Calculated properties

With PET-OMat-S (machine-learned potential), we obtain for cubic VRe (Pm-3m) a volume per atom of 14.0 Å3/atom.